DFT results

At the DFT-r2SCAN level, a substitutional antimony impurity at the tantalum site (Sb_Ta) (site 1 of 2) in tantalum lead sulfide (Ta₃PbS₆) in P6₃/mcm, #193 (substitution level 1/12) shows an a-axis lattice constant of 5.867 Å, a lattice parameter c of 14.80 Å, a doped-site bond distance d_avg, averaged over the 6 nearest neighbours of 2.723 Å and a relative change in volume per atom of 1.113 %.
According to DFT-HSE06, a thin film exposing the (010) face of intermetallic TiRh₂ (thickness ≈ 12 Å, Hf substituted for the outermost Ti) has a WF of 4.73 eV.
At the SCAN+rVV10 level, BaPb₇Si₄O₁₆ in Pm, #6 shows a calculated energy gap of 3.35 eV.
According to DFT-r2SCAN, a substitutional germanium impurity at the indium site (Ge_In) in intermetallic InAlBi₂ in I4̄2d, #122 (substitution level 1/8) has a substitution energy of 1.05 eV.